dimer-reconstructed Ge(100)-(2×1) surface with each dimer atom capped by one H, etch step I(g) → I (on its neighbour Ge), with the surface's Ge-Ge (the named bond) parted, and Ge-H formed (the first reaction of I• near the Ge-Ge dimer bond of (*Ge)2(*GeH)GeI), 1.28 nm² cell by r2SCAN+rVV10 (remark: the radical is already chemically bound; without the halogen atom's spin-orbit coupling) -> zero-point correction to the adsorption energy before reaction 0.01 eV
hydroxylated monoclinic HfO2(-111), with 2.3 terminal OH and 2.3 bridging OH per nm², reaction O-H* + ZrCp(NMe2)3 → O-Zr(C5H5)(NMe2)2* + HNMe2 (first ligand exchange), 1.31 nm² cell by r2SCAN+rVV10 -> zero-point correction to the adsorption energy before reaction 0.04 eV, zero-point correction to the reaction energy (from the separated reactants to the separated products) 0.02 eV